* HfZrV4 (F-43m), neutral V vacancy, 24-atom cell: HSEsol average DOS within approximately ±0.4 eV of the Fermi level 1.342 states/eV per atom